crystal & system & theory & remark & q (stable for all E$_{F}$ in the 1L-WSe$_{2}$ gap) [e] \\
\hline
O vacancy near the interface of a-HfO$_{2}$ on ML WSe$_{2}$ & 6.3 Å deep in the a-HfO$_{2}$ layer measured from interface 2, bonded to 3 Hf & r2SCAN+rVV10 & one site in one model; shallow levels aren't counted; the defect moves or rebonds away from this site; a lower structure may be missing & 2 \\